Pu2O2(CN2) in P-3m1 / r²SCAN / splitting between the top valence band and the next same-spin band 0.09 eV
Cd3MnS4 in P-43m / r2SCAN+rVV10 / splitting between the top valence band and the next same-spin band 0.00 eV
K2Mn2(SO4)3 in P213 / r2SCAN+U / splitting between the top valence band and the next same-spin band 0.00 eV
pyrochlore dysprosium ruthenate / r²SCAN / splitting between the top valence band and the next same-spin band 0.00 eV
BaCaF7V in P21/c / r2SCAN+U / splitting between the top valence band and the next same-spin band 0.00 eV / energy offset to the valence-band maximum of the other spin channel 2.79 eV
AlCr3VS8 in R3m / r²SCAN / splitting between the top valence band and the next same-spin band 0.24 eV
CePm2S6Tl3 in C2/m / r2SCAN+rVV10 / splitting between the top valence band and the next same-spin band 0.95 eV / energy offset to the valence-band maximum of the other spin channel 0.91 eV
Sr7Mn4O15 in P21/c / r2SCAN+U / splitting between the top valence band and the next same-spin band 0.00 eV
BaCuO8S2 in P-1 / r²SCAN / splitting between the top valence band and the next same-spin band 0.51 eV
YbBiBr6 in R3 / r2SCAN+rVV10 / splitting between the top valence band and the next same-spin band 0.00 eV
Br6Mn2Rb in C2/m / r2SCAN+U+rVV10 / splitting between the top valence band and the next same-spin band 0.44 eV
AgF4Pd in C2/m / r²SCAN / splitting between the top valence band and the next same-spin band 0.00 eV